AgSbS in Pnma, No. 62, (100) slab, 6.2 Å film
functional: DFT-HSE06
γ_surf: 0.20 J/m^2

Lu2O2S (lutetium oxysulfide) in P-3m1, No. 164, neutral sulfur vacancy (VS), 30-atom cell, from the pure elements
functional: r2SCAN+rVV10
defect formation energy: 5.29 eV

Ta3AlB8 in P6/mmm, Nb substituting for Ta (site 1 of 2), 1 in 12
functional: DFT-r2SCAN
average DOS within approximately ±0.4 eV of the Fermi level: 0.237 states/eV per atom

Sn4Pb8S9BrSe2 in Cm, No. 8, far pair
functional: MACE-MPA-0 (machine-learned potential)
remark: doubtful: it includes the strain energy of another functional's geometry
pair interaction energy (negative = attractive): 0.072 eV

Ruddlesden-Popper barium orthostannate in I4/mmm, No. 139
functional: B1WC
theoretical widest band gap in the vicinity of the Fermi level: 4.239 eV
theoretical HOMO-LUMO gap: 4.239 eV

MgTi2C in R3m
functional: PET-OMAD-S (machine-learned potential)
remark: without LO-TO splitting
maximum zone-center phonon frequency (no LO-TO splitting): 675 cm⁻¹

Sc3SbSe2 in C2/c, No. 15
functional: MACE-MPA-0 (machine-learned potential)
mean atomic volume: 22.1 Å3/atom

MgCd2ZnS4 in R3m, (11-20) surface, 4.0 Å film
functional: DFT-HSE06
γ_surf: 0.35 J/m^2